Sc4MgRu6As6 in Im-3m, interstitial He
functional: r2SCAN
ΔM_tot of the cell on adding one He atom: -0.04 Bohr magnetons

Sr₂CaO₃(011̄2) surface in P3̄m1
functional: r2SCAN+rVV10
IP: 3.89 eV

Th5Si4 in P6/mmm
functional: r2SCAN
crystallographic density D_x: 9.46 g/cc
E_compound − E_competing phases: 0 meV/atom
cohesive energy: 6.07 eV atom⁻¹
DOS(E_F): 0.65 per eV per atom

NiIrSb(0001) surface in P6₃/mmc, spin-unpolarized
functional: r2SCAN
remark: perhaps lowered by a distortion
surface formation energy: 0.49 J/m2